{"formula": "Li4Cs2Br5Cl", "sg": "No. 121", "case": "at p = 1.5 GPa", "xc": "GGA-PBEsol", "remark": "without LO-TO splitting", "highest phonon wavenumber at q = 0 (without LO–TO splitting) [cm⁻¹]": 411}
{"formula": "Mg2SeTe", "sg": "No. 122", "case": "(100) in-plane biaxial strain of +1.5%, no out-of-plane cell relaxation", "xc": "HSE", "theoretical direct band gap [eV]": 3.091}